- RhAl [P4/mmm]: LAK average volume per atom 13.6 Å^3/atom
- PdSb3Ti2 [P-4m2]: r2SCAN+SOC average volume per atom 20.3 Å^3/atom
- CaCdMg2O4 [Cmmm]: HSE06 hybrid DFT average volume per atom 11.6 Å^3/atom
- cubic mercury(II) fluoride: HSE06 hybrid DFT calculated Eg 2.88 eV